Simulation summary

amorphous InGaZnO4, O atom (bonded to 1 In, 1 Ga and 1 Zn; 1.81 Å from the defect) at interstitial H (charge -1; as a hydroxyl; nearest metals Ga at 2.6 Å, Zn at 2.6 Å, Zn at 2.7 Å, In at 3.0 Å and Ga at 3.2 Å)
functional: r2SCAN
remark: not checked against measurements; a learned potential made the glass; it may ionize in a larger cell; metals trap two of the electrons, and in HSE06 such forms are almost never as stable as charge +1; includes a lasting rearrangement of the glass; without the cell's charged background, about 0.2 eV higher per unit of positive charge; with the core hole its sign may differ
O 1s binding energy shift without final-state effects, relative to the O average in the defect-free film: -0.12 eV
initial-state O 1s core-level binding energy shift relative to the same atom in the defect-free structure: 0.27 eV